1. C1 N5 Nb5 Zr1 [#156], under uniaxial strain of +1% in the [11-20] direction: PBEsol density of states within about 0.4 eV of the Fermi level 0.291 states/eV per atom, energy relative to the unstrained cell 1.477 meV/atom, uniaxial stress, positive in tension 4.777 GPa
2. Cd4 S1 Se2 Te1 [#156], ε_biax = -1.5% in the (0001) plane: PBEsol volume 28.0 Å³ per atom
3. Al2 B2 Ga1 N5 [#8], under uniaxial strain of -2% in the [001] direction: PBEsol mean electron mass 0.45 electron masses
4. YMn3Fe4O12 [Immm]: PBE+U largest spin moment on one atom 4.270 μB
5. cubic CsPbBr3 [Pm-3m], +2.25% shear strain between [001] and [110]: PBE computed band gap 1.76 eV
6. Co9 Ir1 Rh2 [#189], biaxially strained by +2.25% in the (0001) plane, cell otherwise fixed: PBE mean distance to the nearest neighbour 2.524 Å, shortest distance from Rh to its first shell of neighbours 2.630 Å, longest distance from Rh to its first shell of neighbours 2.658 Å
7. Br1 K1 La1 N1 [#160], ε_biax = +0.8% in the (11-20) plane: PBEsol volume 24.9 Å³ per atom
8. NiIn4 [I4/mmm]: SevenNet-l3i5 (machine-learned potential) volume 22.6 Å³ per atom
9. Ga1 In3 Se2 Te2 [#156], ε_biax = -1% in the (0001) plane: PBE+D3(BJ) lattice constant a 4.072 Å, lattice constant c 17.05 Å, density 5.610 g/cm³, mean distance to the nearest neighbour 2.692 Å, shortest distance from Ga to its first shell of neighbours 2.622 Å, longest distance from Ga to its first shell of neighbours 2.679 Å
10. Sr2NF [R-3m]: PBE mean electron mass 0.33 electron masses
11. Al1 Ba2 Nb1 O6 [#123], lattice fixed to that of Pb2AlNbO6: HSE06@PBE computed smallest direct gap 2.633 eV
12. Al1 La1 O3 [#74], ε_biax = -3% in the (001) plane: PBEsol (remark: doubtful) hole mass (harmonic mean over directions) 0.947 m_e
13. Hf1 N2 Nb1 [#12], under uniaxial strain of +1.2% in the [100] direction: r²SCAN density of states within about 0.2 eV of the Fermi level 0.329 states/eV per atom
14. HfNbCN [P3m1]: PBE density of states within about 0.2 eV of the Fermi level 0.172 states/eV per atom, mean Fermi velocity 4.933 10⁵ m/s
15. zinc blende ZnS [#216]: revPBE computed band gap 2.35 eV [experiment: band gap 3.8 eV (sphalerite, p-type)]
16. In1 O4 Sc1 Zn1 [#160], +2% uniaxial deformation along [11-20], cell otherwise fixed: LDA computed smallest direct gap 1.836 eV